Computed values

With r²SCAN, we obtain for Sc$_3$RuRh$_2$Al$_3$ (P-62m, #189) a states at the Fermi level per eV per atom of its element (Sc 3d) of 0.85, a states at the Fermi level per eV per atom of its element (Ru 4d) of 0.52, a states at the Fermi level per eV per atom of its element (Rh 4d) of 0.48 and a states at the Fermi level per eV per atom of its element (Al 3p) of 0.65.
Calculations on CrSnO$_2$ (P6$_3$/mmc, #194) with HSE yield a sizes of the largest moments within atomic spheres (Cr) of 2.52 μB.